Computed values

Calculations on monoclinic FeNbScSi2 (space group #12) (double counting: fixed, kelvin: 600) with PBEsol+DMFT at 600 K with a fixed double counting yield a share of the density of states projected onto magnetic ions at the poorer gap edge in dynamical mean-field theory (0 if there is no gap or a wide band sets it) of 0.0 %.